| Formula | Symmetry | Method | Mean electron effective mass [electron masses] |
|---|---|---|---|
| monoclinic Li5TaO5 | C2/m | r2SCAN, without spin-orbit coupling, over all directions | 1.20 |
| CaRh2O4 | Pnma | HSE06 with spin-orbit coupling where it matters, over all directions | 1.11 |
| triclinic IrP3O9 | P-1 | HSE06 with spin-orbit coupling where it matters, over all directions | 2.66 |
| orthorhombic SrO3 | Aea2 | HSE06 with spin-orbit coupling where it matters, over all directions | 1.17 |
| orthorhombic Mg4(CN2)N2 | Pnma | r2SCAN, without spin-orbit coupling, over all directions | 0.45 |
| tetragonal CuBe2GaS4 | I-42m | r2SCAN, without spin-orbit coupling, over all directions | 0.63 |
| Ag2SiTe2Se | Cmc21 | r2SCAN+rVV10, without spin-orbit coupling, over all directions | 0.15 |
| monoclinic Ga8O5(BO4)(BO3)3 | Cm | HSE06 with spin-orbit coupling where it matters, over all directions | 0.44 |
| tetragonal Al2SbP | I-42d | r2SCAN+rVV10 | 0.36 |
| MgZnS2 | Pna21 | r2SCAN, without spin-orbit coupling, over all directions | 0.26 |
| Ra4In6O13 | Iba2 | HSE06 with spin-orbit coupling where it matters, over all directions | 0.26 |
| GaTa3O9 | C2/c | HSE06 with spin-orbit coupling where it matters, over all directions | 2.19 |
| monoclinic CaBiO3 | P21/c | HSE06 with spin-orbit coupling where it matters, over all directions | 0.58 |
| orthorhombic BiMg2O2(AsO4) | Cmcm | r2SCAN+rVV10 | 0.87 |
| pyrochlore Y2Ti2O7 | Fd-3m | HSE06 with spin-orbit coupling where it matters, over all directions | 1.12 |
| orthorhombic AgTaO3 | Cmcm | HSE06 with spin-orbit coupling where it matters, over all directions | 0.48 |